Simulation summary

[GGA-PBE] Ga2Al3P3As2 (100) surface in Imm2, film thickness 7.9 Å: valence band maximum below the vacuum level = 5.44 eV
[HSE] Al3As2Sb (11-20) surface in P3m1, film thickness 8.3 Å: valence band maximum below the vacuum level = 5.55 eV
[GGA-PBE] wurtzite AlAs in P63mc, (11-20) surface, 8.0 Å film: valence band maximum below the vacuum level = 5.50 eV; vs lab value: AlAs (F-43m): ionisation energy = 6 eV
[PBE+D2] bulk Janus 3R-MoSSe, nanosheet, 2-layer slab (remark: doubtful): valence band maximum below the vacuum level = 5.77 eV
[vdW-DF-cx] K2NiF4-type barium orthostannate (001) surface, film thickness 19.9 Å: valence band maximum below the vacuum level = 3.52 eV
[HSE06@PBE] 1T-hafnium diselenide, nanosheet, 3-layer slab: valence band maximum below the vacuum level = 5.87 eV
[r²SCAN+D3(BJ)] tetragonal barium peroxide (110) surface, film thickness 16.0 Å: valence band maximum below the vacuum level = 3.34 eV
[HSE] Bi5SbTe2Se7, nanosheet: valence band maximum below the vacuum level = 6.11 eV
[HSEsol] Mg2CdHg2S5 in I-4m2, (100) surface, 8.2 Å film (remark: doubtful: the cells may differ in a second way, such as a distortion that only some of them made, so their differences needn't come from the stated change): valence band maximum below the vacuum level = 6.45 eV
[RPBE+D3] SnGeO4 (001) surface in P-421m, film thickness 18.3 Å: valence band maximum below the vacuum level = 5.66 eV
[HSE] lithium tetraselenophosphate (100) surface in I-42m, film thickness 14.9 Å: valence band maximum below the vacuum level = 5.96 eV
[GGA-PBE] InSc2BN4 (010) surface in Cm, film thickness 8.6 Å (remark: doubtful: the cells may differ in a second way, such as a distortion that only some of them made, so their differences needn't come from the stated change): valence band maximum below the vacuum level = 3.98 eV